Computed values

r2SCAN predicts that orthorhombic B₂RhSc₃ (space group Pnma) has an enthalpy of formation of -0.44 eV/atom.